r2SCAN+rVV10 with HSE06 band edges gives Fm-3m NaCl(100) on I-42m Cu2CdSnS4(001) a valence offset (film less substrate) of -2.62 eV and a conduction offset (film less substrate) of 2.99 eV. r2SCAN+rVV10 with HSE06 band edges predicts that a LiOH(001) [P4/nmm]/ZrOS(100) [P213] junction has a valence offset (film less substrate) of -3.07 eV and a conduction offset (film less substrate) of -0.363 eV. r2SCAN+rVV10 with HSE06 band edges gives a SrMoO4(101) [I41/a]/Bi2O2Se(112) [I4/mmm] junction a valence offset (film less substrate) of -2.42 eV and a conduction offset (film less substrate) of 1.82 eV. r2SCAN+rVV10 with HSE06 band edges predicts that a BaTiF6(10-10) [R-3m]/GeAsSe(001) [Pnna] junction has a valence offset (film less substrate) of -4.36 eV and a conduction offset (film less substrate) of 0.00433 eV. r2SCAN+rVV10 with HSE06 band edges predicts that a BiOBr(001) [P4/nmm]/MgBr2(0001) [P-3m1] junction has a valence offset (film less substrate) of 0.120 eV and a conduction offset (film less substrate) of -2.54 eV. r2SCAN+rVV10 with HSE06 band edges gives Cmme Pb2OClF(001) on P63mc CdSe(11-20) a valence offset (film less substrate) of -1.23 eV and a conduction offset (film less substrate) of 0.647 eV. r2SCAN+rVV10 with HSE06 band edges gives an AgBr(100) [Fm-3m]/Ba3In2O6(001) [I4/mmm] junction a valence offset (film less substrate) of 1.19 eV and a conduction offset (film less substrate) of 1.02 eV. r2SCAN+rVV10 with HSE06 band edges predicts that a Gd2Ti2O7(110) [Fd-3m]/CuBSe2(110) [I-42d] junction (remark: 4f levels left out) has a valence offset (film less substrate) of -3.25 eV and a conduction offset (film less substrate) of -1.10 eV. r2SCAN+rVV10 with HSE06 band edges predicts that a TiO2(100) [P42/mnm]/SrSi6N8(100) [Imm2] junction has a valence offset (film less substrate) of -1.67 eV and a conduction offset (film less substrate) of -2.74 eV. r2SCAN+rVV10 with HSE06 band edges gives a SrO(100) [Fm-3m]/Sr2PdO3(101) [Immm] junction a valence offset (film less substrate) of -0.832 eV and a conduction offset (film less substrate) of 1.91 eV. r2SCAN+rVV10 with HSE06 band edges gives a Sr3V2O8(0001) [R-3m]/4H SiC(11-20) junction a valence offset (film less substrate) of -3.09 eV and a conduction offset (film less substrate) of -0.996 eV. r2SCAN+rVV10 with HSE06 band edges gives a LiCl(100) [Fm-3m]/CaO2(001) [I4/mmm] junction a valence offset (film less substrate) of -1.22 eV and a conduction offset (film less substrate) of 1.56 eV. r2SCAN+rVV10 with HSE06 band edges gives Fm-3m KCl(100) on P4/nmm AcOCl(001) a valence offset (film less substrate) of -0.701 eV and a conduction offset (film less substrate) of 0.202 eV. r2SCAN+rVV10 with HSE06 band edges gives F-43m CdS(110) on P213 ZrOS(110) a valence offset (film less substrate) of 0.513 eV and a conduction offset (film less substrate) of -0.859 eV. r2SCAN+rVV10 with HSE06 band edges gives a MgBr2(0001) [P-3m1]/PbBr2(001) [Pnma] junction a valence offset (film less substrate) of -1.01 eV and a conduction offset (film less substrate) of 0.942 eV. r2SCAN+rVV10 with HSE06 band edges gives a NaMgF3(010) [Pnma]/NaAlF4(010) [Cmcm] junction a valence offset (film less substrate) of 1.13 eV and a conduction offset (film less substrate) of 1.45 eV. r2SCAN+rVV10 with HSE06 band edges predicts that a BN(0001) [P63/mmc]/LaAsTe(101) [Pnma] junction has a valence offset (film less substrate) of -3.13 eV and a conduction offset (film less substrate) of 1.93 eV. r2SCAN+rVV10 with HSE06 band edges gives a KMgF3(100) [Pm-3m]/CoAsS(010) [Pca21] junction a valence offset (film less substrate) of -2.75 eV and a conduction offset (film less substrate) of 5.27 eV. r2SCAN+rVV10 with HSE06 band edges predicts that P63/mmc MoS2(0001) on P42/mmc PtS(112) has a valence offset (film less substrate) of -0.162 eV and a conduction offset (film less substrate) of -0.282 eV. r2SCAN+rVV10 with HSE06 band edges gives a SrSnO3(010) [Pnma]/HfO2(001) [P42/nmc] junction a valence offset (film less substrate) of 1.21 eV and a conduction offset (film less substrate) of -1.52 eV. r2SCAN+rVV10 with HSE06 band edges predicts that a Bi2MgO6(101) [P42/mnm]/HfO2(110) [Fm-3m] junction has a valence offset (film less substrate) of -0.791 eV and a conduction offset (film less substrate) of -5.15 eV. r2SCAN+rVV10 with HSE06 band edges gives a ZnO(10-10) [P63mc]/YVO4(110) [I41/amd] junction a valence offset (film less substrate) of 1.05 eV and a conduction offset (film less substrate) of -0.882 eV. r2SCAN+rVV10 with HSE06 band edges predicts that a CsF(100) [Fm-3m]/Ba3MgNb2O9(01-11) [P-3m1] junction has a valence offset (film less substrate) of -1.72 eV and a conduction offset (film less substrate) of 1.36 eV. r2SCAN+rVV10 with HSE06 band edges predicts that P-3m1 CaMg2As2(0001) on P42/mnm SnO2(101) has a valence offset (film less substrate) of 3.12 eV and a conduction offset (film less substrate) of 2.11 eV.